Calculated properties

- ordered Sn0.1Ge0.9 (#8): GFN1-xTB (tight binding) density of states within about 0.4 eV of the Fermi level 0.067 states/eV per atom
- HfPt6Cu (#123): GGA-PBEsol density of states within about 0.4 eV of the Fermi level 0.769 states/eV per atom
- YAuSi (P63/mmc), neutral Si vacancy, 24-atom cell: HISS density of states within about 0.4 eV of the Fermi level 0.351 states/eV per atom
- Sc2Cu2In (#127), Ni at the Cu position (NiCu), 1/12 substitution: r²SCAN density of states within about 0.4 eV of the Fermi level 0.629 states/eV per atom
- Y4Ga3Al (Pmm2): DFT-LDA density of states within about 0.4 eV of the Fermi level 0.876 states/eV per atom
- La2Sb (#129): HSE12 density of states within about 0.4 eV of the Fermi level 0.719 states/eV per atom
- L12 TaCo3 (#221), Pd at the Ta position (PdTa), 1/8 substitution: r²SCAN density of states within about 0.4 eV of the Fermi level 0.706 states/eV per atom, spin polarisation near the Fermi level -81.71 %, net spin moment of the cell 19 μB, largest spin moment on one atom 1.224 μB
- W3Nb3Pt2 (P-4m2): r²SCAN density of states within about 0.4 eV of the Fermi level 0.988 states/eV per atom
- TiNb2Mo3 (P4/mmm), Hf substituting for Nb, 1 in 8: HSE12 density of states within about 0.4 eV of the Fermi level 0.912 states/eV per atom
- YPd3S4 (#223), Br at the S position (BrS), 1/16 substitution: GGA-PBEsol density of states within about 0.4 eV of the Fermi level 0.303 states/eV per atom
- Mn2AlB2 (#127), Re at the Mn position (ReMn), 1/12 substitution: MS0 density of states within about 0.4 eV of the Fermi level 0.221 states/eV per atom, spin polarisation near the Fermi level 11.95 %, net spin moment of the cell 1.739 μB, largest spin moment on one atom 1.209 μB
- ordered Ba0.25Ca0.75Pd2 (#156): GGA-PBEsol density of states within about 0.4 eV of the Fermi level 0.421 states/eV per atom
- ScHfPt4Si2 (#38): r²SCAN density of states within about 0.4 eV of the Fermi level 0.306 states/eV per atom
- RuCu3Zn4 (P4/mmm), neutral Cu-on-Ru antisite, 32-atom cell: SOGGA density of states within about 0.4 eV of the Fermi level 0.369 states/eV per atom
- GeCSi6 (Cmm2): GGA-PBEsol density of states within about 0.4 eV of the Fermi level 0.098 states/eV per atom
- Y3AuAl3Si2 (P31m), neutral Si interstitial, 27-atom cell: rMS-RPBEl density of states within about 0.4 eV of the Fermi level 0.399 states/eV per atom